crystal	case	theory	remark	result
reaction Rh(acac)(cod)* + O* → Rh(acac)* + cyclo[CH(O)CH2CH2CHCHCH2CH2CH]* on Rh(111) precovered with 7.6 O per nm²	1.57 nm² cell, acac: acetylacetonate, cod: 1,5-cyclooctadiene	rev-vdW-DF2	the layer has a lower arrangement that the search missed; the barrier may be too high, as the path starts above the reactants' lowest state; the layer rearranges into a higher form than its reference, and a lower one may exist; the search may have missed a lower arrangement of the layer; the barrier may be too low, as DFT didn't follow the whole path; DFT didn't follow the whole path	rhodium-carbon distance in the activated complex (bond being broken) 2.15 angstrom; transition-state C–O distance for the bond being formed 2.12 angstrom; magnitude of the imaginary frequency at the transition state in the rigid-slab approximation 354 1/cm; Q_ads^TS (Bader, net) -0.17 e; ZPE difference between transition state and initial state -0.10 eV
reaction Rh(CH2CHCH2)* → Rh* + CH2CHCH2* on Si-terminated MnP-type RhSi(011) (axes b < a < c) precovered with 15.2 Si per nm²	A = 1.58 nm²	rev-vdW-DF2	the saddle has no imaginary mode on a rigid slab; the surface itself rearranges	rhodium-carbon distance in the activated complex (bond being broken) 3.50 angstrom; Q_ads^TS (Bader, net) -1.55 e; ZPE difference between transition state and initial state -0.03 eV